At the DFT-r2SCAN level, a neutral In vacancy in In2AsBi (No. 115) (32-atom supercell, elemental reference states) shows an energy of formation of 2.1 eV. According to r²SCAN+D3(BJ), a neutral Se vacancy (site 3 of 5) in In7GaTe3Se5 (No. 156) (48-atom supercell, elemental reference states) has an energy of formation of 2.8 eV.